When CsPrHgSe3 (No. 63) is calculated with r²SCAN+rVV10, the vibrational free energy (50 K) is 17 meV/atom, the vibrational free energy (100 K) is 8 meV/atom, the vibrational free energy (200 K) is -23 meV/atom, the vibrational free energy (298 K) is -66 meV/atom, the vibrational free energy (600 K) is -244 meV/atom and the vibrational free energy (1000 K) is -539 meV/atom.
When CrBe12 (No. 139) is calculated with r²SCAN, the vibrational free energy (50 K) is 93 meV/atom, the vibrational free energy (100 K) is 93 meV/atom, the vibrational free energy (200 K) is 90 meV/atom, the vibrational free energy (298 K) is 82 meV/atom, the vibrational free energy (600 K) is 28 meV/atom and the vibrational free energy (1000 K) is -97 meV/atom.
We ran r²SCAN+U on Er2Mn2O7 (No. 227) and found that its vibrational free energy (50 K) is 70 meV/atom, its vibrational free energy (100 K) is 69 meV/atom, its vibrational free energy (200 K) is 61 meV/atom, its vibrational free energy (298 K) is 46 meV/atom, its vibrational free energy (600 K) is -35 meV/atom and its vibrational free energy (1000 K) is -198 meV/atom.
When InSbTe2 (No. 160) is calculated with r²SCAN+rVV10, the vibrational free energy (50 K) is 12 meV/atom, the vibrational free energy (100 K) is 1 meV/atom, the vibrational free energy (200 K) is -35 meV/atom, the vibrational free energy (298 K) is -84 meV/atom, the vibrational free energy (600 K) is -277 meV/atom and the vibrational free energy (1000 K) is -595 meV/atom.
When SrB4O7 (Pmn21) is calculated with r²SCAN, the vibrational free energy (50 K) is 120 meV/atom, the vibrational free energy (100 K) is 119 meV/atom, the vibrational free energy (200 K) is 115 meV/atom, the vibrational free energy (298 K) is 107 meV/atom, the vibrational free energy (600 K) is 57 meV/atom and the vibrational free energy (1000 K) is -56 meV/atom.
When K3LiIrO4 (No. 15) is calculated with r²SCAN, the vibrational free energy (50 K) is 53 meV/atom, the vibrational free energy (100 K) is 49 meV/atom, the vibrational free energy (200 K) is 35 meV/atom, the vibrational free energy (298 K) is 11 meV/atom, the vibrational free energy (600 K) is -100 meV/atom and the vibrational free energy (1000 K) is -303 meV/atom.
When TlHgAsS3 (No. 64) is calculated with r²SCAN+rVV10, the vibrational free energy (50 K) is 27 meV/atom, the vibrational free energy (100 K) is 19 meV/atom, the vibrational free energy (200 K) is -9 meV/atom, the vibrational free energy (298 K) is -47 meV/atom, the vibrational free energy (600 K) is -207 meV/atom and the vibrational free energy (1000 K) is -478 meV/atom.
We ran r²SCAN on gamma-tellurium(IV) oxide and found that its vibrational free energy (50 K) is 61 meV/atom, its vibrational free energy (100 K) is 59 meV/atom, its vibrational free energy (200 K) is 46 meV/atom, its vibrational free energy (298 K) is 26 meV/atom, its vibrational free energy (600 K) is -74 meV/atom and its vibrational free energy (1000 K) is -261 meV/atom.